First-principles data

Compound, Case, Method, Zero-point vibrational energy [eV]
gaseous SnH2(NMe3)⁺, "doublet, cation of: dihydrido(trimethylamine)tin", ωB97X-D3(BJ), 3.730